With optB88-vdW//rev-vdW-DF2, we obtain for *HCOOH → *CHOH + *O on CO*-precovered Mo(110), 7.1 CO* nm⁻² (1.12 nm² of surface per periodic cell) (remark: not checked against measurements) a ΔE of reaction with adsorbates at infinite separation of -0.97 eV.
Calculations on a Ga atom (bonded to 4 O; 3.73 Å from the defect) at an O vacancy with one H 3.6 Å away (charge -1; as H on metal; the missing O was bonded to 2 Ga and 1 Zn; the metals nearest to the vacant site are Ga at 1.5 Å, Ga at 1.6 Å, Zn at 2.1 Å, Ga at 3.2 Å and Ga at 3.2 Å) in Ga-Zn-O in the amorphous phase (Ga:Zn at. ratio 2:1) with r2SCAN (remark: not checked against measurements; a learned potential made the glass; metals trap two of the electrons; includes a lasting rearrangement of the glass; without the cell's charged background, about 0.2 eV higher per unit of positive charge; with the core hole its sign may differ) yield an initial-state Ga 1s core-level binding energy shift relative to the Ga average in the defect-free film of 0.05 eV and an initial-state Ga 1s core-level shift (CLS) from the same atom's binding energy in the pristine structure of -0.21 eV.
With ωB97M-V/SMD//B3LYP-D4, we obtain for the second transition state in the aqueous cleavage of the In-O bond of In(OH)2(H2O)-OZn(OH)(H2O)2 (a cluster model of an oxide of In, Ga, Zn or Sn, such as IGZO or ITO) by F⁻ (3 further explicit waters, etchant at 1 mol/L, a path on which the metal first binds the new group; at this point: 2 H transfers) an In-O WBO (bond to leaving group) of 0.23, a partial charge on the central In from IAO population analysis of 1.57 e and an IAO charge on the leaving O of -0.85 e.
With PBEsol on HSE06 geometries, we obtain for Lu on Hf's site next to Sn on Hf's site in monoclinic HfO2 (P21/c) (charge +1, spin 1, about C1 symmetry, nucleus: O with 1 Sn at 2.01 Å, 1 Hf at 2.10 Å, 1 O at 2.26 Å and 1 Lu at 2.38 Å, 2.98 Å from the atom with the most spin) a ¹⁷O hyperfine coupling (A_xx + A_yy + A_zz)/3 of -12.0 MHz, an anisotropic ¹⁷O hyperfine coupling constant b (A∥ = a + 2b) of -24.0 MHz, an oxygen-17 quadrupole coupling constant (QCC) of 5.66 MHz and a ∫(ρ↑ − ρ↓) dV over the atom's Voronoi cell of 0.343 electrons.
Calculations on the reaction RuH(PF₃)₂* → RuH(PF₃)* + PF₃* on Ru/Si-terminated CsCl-type RuSi(110) precovered with 12.3 Si per nm² (0.97 nm² of surface per periodic cell) with rev-vdW-DF2 (remark: this method missed its lab check on clean surfaces' barriers; the surface itself rearranges) yield an activation energy from the adsorbed reactant of 1.07 eV, a reverse barrier referenced to the products adsorbed separately of 0.73 eV and a transition-state energy relative to that on the clean surface, both referenced to the gas phase of -0.38 eV.
With DD-PBE0 on HSE06 geometries, we obtain for B on Ga's site next to Li on Ga's site in wurtzite GaN (P63mc) (charge -1, spin 1/2, about C1 symmetry, nucleus: Ga with 4 N at 1.92 to 2.02 Å, 2.02 Å from the atom with the most spin) a ⁶⁹Ga nuclear quadrupole coupling eQV_zz/h of 19.7 MHz and a ∫(ρ↑ − ρ↓) dV over the atom's Voronoi cell of -0.005 electrons.
With rev-vdW-DF2 with HSE06 band edges, we obtain for Sn on Ga's site in GaAlSb2 (P-4m2) (an ordered alloy, with the pure elements as reservoirs) (remark: not checked against measurements) a ΔH_f (E_F = E_VBM + E_g/2) of 0.70 eV and a stable charge state q at midgap E_F of 1 e.
Calculations on the gas-phase proton-transfer ligand exchange between CoCl₂ and HN(CH₃)₂ forming Co(N(CH₃)₂)Cl + HCl with PW6B95-D3(BJ)//ωB97X-D3(BJ) (remark: the same calculation in ωB97M-V missed its lab check on transition metals' reaction enthalpies) yield an enthalpy of reaction at 298 K of 78.2 kJ mol⁻¹.
With LAK on r²SCAN geometries, we obtain for an O atom (bonded to 4 In; 3.28 Å from the defect) at interstitial H (charge +1; as a hydroxyl; nearest metals In at 2.6 Å, In at 2.7 Å, In at 3.1 Å, In at 3.3 Å and In at 3.4 Å) in amorphous In2O3 (remark: such values missed their lab check; a learned potential made the glass; includes a lasting rearrangement of the glass) a C_Q(¹⁷O) of -1.67 MHz.
With r2SCAN, we obtain for Co substituting for Ti at the coincidence interface of C54 TiSi2(001) with Ti-terminated TiN(111) (one solute atom per 1.38 nm², matched at 7:19 surface cells, rotated by 4.2°, TiN strained by -3.1% and -3.6%, with a the shortest axis and c the longest) (remark: this method missed its lab check; an idealized interface, with no sites tried inside the TiN; the host has moments that may be an artifact; the interface was relaxed in a higher electronic state; the fracture surfaces are metastable; the conductor would break within itself first) a solute-induced change in the work of separation per solute atom in the Rice-Wang model, solute on the TiN side after fracture (negative = embrittling) of 1.81 eV and a W_sep(segregated) − W_sep(clean) per unit area, solute on the TiN fracture surface of 0.21 J m⁻².
Calculations on gaseous CHF2CF2 (name: 1,1,2,2-tetrafluoroethyl radical) with binary-encounter-Bethe (BEB) theory on G0W0 levels//ωB97X-D3(BJ) (remark: not checked against measurements) yield an electron ionization (EI) cross-section peak energy of 113 eV.
With HSE06-D3(BJ)//r²SCAN+rVV10 with a ωB97M-V cluster correction, we obtain for the reaction O-H* + SiCl4 + NH3 → O-SiCl3* + NH3·HCl (first ligand exchange) on α-cristobalite SiO2(101) with 4.9 single silanols per nm² (1.63 nm² cell) (remark: r2SCAN+rVV10 missed its lab check on barriers) a reaction barrier with respect to the adsorbed initial state of 0.38 eV, a relative energy of the TS (separated reactants = 0) of -0.80 eV and a reverse barrier from the adsorbed products of 1.42 eV.